Simulation summary

## H interstitial near the amorphous HfO2/amorphous SiO2 interface, within amorphous HfO2, 4.0 Å off interface 1, attached to 1 O in charge state q = +2, to 3 Hf in charge state q = -1
DFT-HSE06 results
remark: one site in one model; a metastable level; the glass itself may hold the carrier; the H stays a proton, with its electrons on the stack's own atoms; this method missed its lab check; includes rebonding
vertical transition level relative to the a-HfO2 valence band maximum, q = 0 → +1: 3.97 eV
lattice relaxation energy following the vertical 0 → +1 transition: 1.52 eV
ΔQ between the relaxed geometries of charge states +1 and 0: 7.8 amu^½ Å